DFT-PBEsol predicts that the fcc Ir(111) / 1 atomic plane of hcp Ti(0001) / fcc Ir(111) junction (listed from the bottom up, matched at 16:13:16 surface cells, strained by up to 1.8%, each crystal's close-packed rows turned from the last one's by 14° then 14°, the two leads twinned) (remark: the same calculation in r2SCAN missed its lab check; an idealized interface; a layer is distorted or partly rebuilt) has a work of adhesion between the Ti and the upper Ir of 6.17 J m⁻².

RPBE on r2SCAN+rVV10 geometries predicts that one platinum atom on an unsupported, defect-free monolayer of 1T-SnS2 (remark: not checked against measurements) has a penetration barrier through the sheet from the landing site of 2.20 eV.

r2SCAN+rVV10 predicts that tetragonal (P42/nmc) HfO2 with Ga on 18.8% of the cation sites and compensating vacancies on 4.69% of the O sites (stress-free, one quasi-random Hf26Ga6O61 cell) (remark: this method missed its lab check; the tetragonal cell is distorted, and is tetragonal only on average) has a total energy relative to the ferroelectric orthorhombic phase (Pca21) of -45.1 meV per formula unit.

DD-PBE0 predicts that a self-trapped hole center in the peroxide configuration (q = +2) in amorphous In-Ga-Zn oxide (3:2:1 cation ratio) (on atoms within a few Å of an O site at the top of the valence band, originally bonded to Zn at 1.90 Å, Ga at 1.90 Å, Zn at 1.97 Å, In at 2.18 Å, Fermi level at the conduction band minimum, against the perfect film) (remark: a learned potential made the glass; not checked against measurements, and a related check on crystals missed; one site in one model) has an E_f (q = +2) of 3.78 eV.

r2SCAN+rVV10 predicts that the reaction Si-F + HCl → Si-Cl + HF of one molecule with one Si-F bond in fluorinated silicate glass (SiOF) containing 7 at.% F (Si36F8O68 cell) (at one 1.57 Å bond picked as typical, with the attacked Si bonded to 1 F and 3 O, and the leaving F to 1 Si, with the molecule beside it, before it reacts) (remark: the glass is a bond-switching model) has a partial charge of the attacked silicon from Bader analysis of 3.28 e, a Bader effective charge of the departing F atom of -0.84 e, a Bader effective charge of the Cl atom originating from the molecule of -0.32 e and an AIM charge on the hydrogen atom being transferred of 0.34 e.

B2GP-PLYP-D3(BJ)//ωB97X-D3(BJ) predicts that the gas-phase dissociative electron attachment e⁻ + NbO(OMe)3 → Nb(OMe)3 + O⁻ (remark: not checked against measurements) has a thermochemical threshold Eth(0 K) of 6.46 eV.

BEEF-vdW on rev-vdW-DF2 geometries gives an ordered monolayer of the carboxylic acid C5H10O2 (R-COOH → RCOO* + ½ H2, R = butyl) on (110) face of bare molybdenum (surface density 3.58 molecules per nm², 1 in each cell) (remark: not checked against measurements; a carboxylate has bent over, and binds through its carbon too) a monolayer formation energy per molecule from the uncoated substrate and the vapor (negative values favorable) of -2.02 eV.

r2SCAN + transition-state theory gives H_i defect in amorphous Ga-Zn oxide, cation ratio Ga:Zn = 2:1 (N = 168 atoms, sample 7) (remark: a learned potential made the glass; the activation energy is too high, to judge by measurements) a log10 of the defect diffusion coefficient in cm²/s at 100 °C, with the Fermi level at the CBM and trapping at charge -1 of -16.6, a log10 of the defect diffusion coefficient in cm²/s at 200 °C, with the Fermi level at the CBM and trapping at charge -1 of -13.5, a log10 of the defect diffusion coefficient in cm²/s at 300 °C, with the Fermi level at the CBM and trapping at charge -1 of -11.4 and a log10 of the defect diffusion coefficient in cm²/s at 400 °C, with the Fermi level at the CBM and trapping at charge -1 of -9.9.

ωB97M-V//PBE0-D3(BJ) gives the gas-phase reaction GeH3(SiMe3) → GeH2 + SiHMe3 (remark: not checked against measurements) a heat of reaction at 298 K (ΔH, negative if exothermic) of 154.8 kJ mol⁻¹, a ΔGr at 298 K and 1 bar of 110 kJ mol⁻¹, a ΔGr at 500 K and 1 bar of 80 kJ mol⁻¹ and a ΔGr at 700 K and 1 bar of 49 kJ mol⁻¹.

PBEsol on r2SCAN+rVV10 geometries gives a perovskite (SrTiO3)_4 cell with 1 H inserted interstitially and Sc occupying 1 of the Ti positions (stress-free P1 cell, most stable ordering found, pseudocubic frame with a ≤ b ≤ c) (remark: not checked against measurements) an average a-axis dynamical effective charge of strontium of 2.44 e, a mean strontium dynamical effective charge along the b axis of 2.55 e, an average Born effective charge of Sr along the c axis of 2.58 e, an average a-axis dynamical effective charge of titanium of 6.81 e, a mean titanium dynamical effective charge along the b axis of 6.10 e and an average Born effective charge of Ti along the c axis of 5.77 e.

binary-encounter-Bethe (BEB) theory on Hartree-Fock orbitals with an ωB97M-V threshold gives gaseous GaClI (name: chloroiodogallium) (remark: not checked against measurements) a ⟨σ_ion v⟩ for Maxwellian electrons at kT_e = 2 eV of 4.8e-16 m³/s, a ⟨σ_ion v⟩ for Maxwellian electrons at kT_e = 3 eV of 3.5e-15 m³/s, a ⟨σ_ion v⟩ for Maxwellian electrons at kT_e = 5 eV of 2.1e-14 m³/s and a ⟨σ_ion v⟩ for Maxwellian electrons at kT_e = 10 eV of 9.4e-14 m³/s.

DFT-r2SCAN predicts that the (10-16) symmetric tilt boundary about the [1-210] axis in hexagonal close-packed Re (remark: not checked against measurements; may depend on the cell's size) has a W_sep of 5.13 J m⁻².

r2SCAN+rVV10 predicts that tetragonal P42/nmc ZrO2 with Ga and Ta substituting 12.5% and 12.5% of the cations, respectively (relaxed lattice parameters and positions (zero stress), one Zr24Ga4Ta4O64 SQS, no configurational averaging) (remark: the tetragonal cell is distorted, and is tetragonal only on average) has a theoretical density of 6.591 g/cm^3 and an effective infrared-active mode frequency of 234 1/cm.

DD-r2SCAN gives a H–vacancy defect pair (H_{i}–V_{S}) in zinc-blende ZnS [F-43m] (lowest-energy configuration for each charge state) (remark: not checked against measurements) a V_rel (q = -1, EF = VBM) of -11.9 Å³, a relaxation volume ΔV_rel of the -1 charge state, Fermi energy at the conduction band edge of -21.7 Å³, a lower bound over defect orientations of the formation energy change per unit tensile biaxial strain in the (001) plane, charge -1, Fermi level at VBM of -4 meV/%, a largest (most positive) strain derivative of the formation energy among defect orientations, (001) biaxial tension, charge state -1, Fermi level at the valence band maximum of 151 meV/%, a lowest slope of formation energy vs. tensile strain among defect orientations, uniaxial stress along [110], charge -1, Fermi level at the valence band maximum of -2 meV/% and a maximum strain derivative of the defect formation energy over orientations, uniaxial tension along [110], charge state -1, Fermi level at the VBM of 79 meV/%.

DD-PBE0 on HSE06 geometries predicts that an O monovacancy (V_{O}) in HfSiO4 [I41/amd] (spin-1/2 center with charge -1, near-Cs symmetry) (remark: this charge is never the stable one) has a spin population summed over all Hf atoms of 0.63 electrons, a spin population summed over all O atoms of 0.26 electrons and a spin population summed over all Si atoms of 0.11 electrons.

scalar-relativistic r2SCAN gives an isolated neutral He–Tl atom pair (lowest-lying electronic state obtained) a ΔE from the lowest to the next-lowest electronic configuration found at R = 0.5 Å of 0.17 eV, a ΔE from the lowest to the next-lowest electronic configuration found at R = 0.6 Å of 0.12 eV, a ΔE from the lowest to the next-lowest electronic configuration found at R = 0.7 Å of 0.07 eV, a ΔE from the lowest to the next-lowest electronic configuration found at R = 0.8 Å of 0.46 eV, a ΔE from the lowest to the next-lowest electronic configuration found at R = 2.2 Å of 0.95 eV and a ΔE from the lowest to the next-lowest electronic configuration found at R = 2.4 Å of 0.67 eV.

CCSD(T)//ωB97X-D3(BJ) gives the gas-phase ion-pair formation e⁻ + SnMe2(NH2) → SnMe2⁺ + NH2⁻ + e⁻ (remark: not checked against measurements) a thermochemical threshold Eth(0 K) of 9.13 eV.

LAK on r2SCAN geometries gives an O atom (bonded to 1 In, 1 Ga and 1 Zn; 3.42 Å from the defect) at interstitial H (charge -1; as a hydroxyl; nearest metals Ga at 2.6 Å, In at 2.6 Å, Ga at 2.6 Å, In at 2.7 Å and Ga at 3.1 Å) in amorphous InGaZnO_x (In/Ga/Zn molar ratio 2/2/1) (remark: such values missed their lab check; a learned potential made the glass; it may ionize in a larger cell; metals trap two of the electrons, and in HSE06 such forms are almost never as stable as charge +1) a nuclear quadrupole coupling constant C_Q of ¹⁷O of -3.45 MHz.

DFT-HSE06 predicts that a vacancy–vacancy defect pair (V_{N}–V_{Al}) in AlN (charge +1, spin 1/2, about C1 symmetry, nucleus: N with 4 Al at 1.88 to 1.90 Å, 2.91 Å from the atom with the most spin, the lower in isotropic coupling's size of 2 such) has a smallest-magnitude principal value of the ¹⁴N hyperfine tensor of 1.66 MHz, a ¹⁴N A-tensor eigenvalue of intermediate magnitude of 1.67 MHz, a largest-magnitude principal value of the ¹⁴N hyperfine tensor of 7.12 MHz and a core polarisation term of the ¹⁴N isotropic HFCC of -1.64 MHz.

ωB97M-V//ωB97X-D3(BJ) predicts that the gas-phase ion-pair formation e⁻ + P(tBu)Cl2 → PCl2⁻ + tBu⁺ + e⁻ (remark: not checked against measurements) has a thermochemical threshold Eth(0 K) of 7.78 eV.

RPBE on rescaled r2SCAN geometries gives the B-O interstitial pair in Cu [Fm-3m] (periodic simulation cell of 108 sites) (remark: not checked against measurements; the lone B has another site of nearly the same energy; only an order of magnitude, with no vibrational entropy) a log₁₀ Keq for the pairing reaction X + Y ⇌ XY at 100 °C (dilute limit, concentrations normalized per host atom) of 6.4 and a log₁₀ Keq for the pairing reaction X + Y ⇌ XY at 400 °C (dilute limit, concentrations normalized per host atom) of 4.0.

DFT-HSE06 gives interstitial H near the interfaces of Hf0.5Zr0.5O2 over SiO2 on Si(001) (2.8 Å into the amorphous SiO2 from interface 3, the second interface of SiO2 with Hf0.5Zr0.5O2, bonded to 1 O at charge +1, bonded to 1 Si at charge -1) (remark: one site in one model; includes a wider rearrangement of the stack; this method missed its lab check) a defect level (+1/-1) above EV of silicon of 0.69 eV, a depth of the (+1/-1) transition level below the Si conduction band edge of 0.44 eV, a (+1/-1) charge transition level above the VBM of amorphous Hf0.5Zr0.5O2 of 3.97 eV, a depth of the (+1/-1) defect level below the conduction band edge of amorphous Hf0.5Zr0.5O2 of 1.33 eV, a (+1/-1) charge transition level above the VBM of amorphous SiO2 of 4.50 eV and a depth of the (+1/-1) defect level below the conduction band edge of amorphous SiO2 of 2.97 eV.

PBEsol on HSE06 geometries predicts that F on O's site next to a vacancy of Sn in rutile SnO2 [P42/mnm] (charge -2, spin 1/2, about C1 symmetry, nucleus: O with 3 Sn at 2.07 to 2.08 Å, 2.63 Å from the atom with the most spin) has an isotropic ¹⁷O HFCC of -8.11 MHz, a uniaxial hyperfine constant b of the oxygen-17 nucleus (A∥ = a + 2b) of -16.5 MHz, a ¹⁷O quadrupolar coupling constant CQ of 5.00 MHz and a spin-up minus spin-down electron count in the atom's Voronoi cell of 0.101 electrons.

B2GP-PLYP-D3(BJ)//ωB97X-D3(BJ) gives the gas-phase dissociative ionization e⁻ + Zn(SMe)2 → Zn(SMe)⁺ + SMe + 2 e⁻ (remark: not checked against measurements) a thermochemical threshold Eth(0 K) of 11.00 eV.